First-principles data

With DFT-r2SCAN, we obtain for V_O–H complex near the a-Hf0.5Zr0.5O2/a-SiO2 interface (1.2 angstroms inside the Hf0.5Zr0.5O2 (amorphous) from interface 1) (remark: one site in one model; a nearby site is lower; a lower state of another sort isn't counted; a lower structure may be missing; the passivant doesn't stay bonded at the defect; includes a wider rearrangement of the stack; not checked against measurements) a binding energy (positive if bound) relative to interstitial H 4.5 Å into the amorphous Hf0.5Zr0.5O2 (Fermi level at the VBM of amorphous Hf0.5Zr0.5O2) of 0.05 eV and a binding energy (positive if bound) relative to interstitial H 4.5 Å into the amorphous Hf0.5Zr0.5O2 (Fermi level at mid-gap of amorphous Hf0.5Zr0.5O2) of 0.05 eV.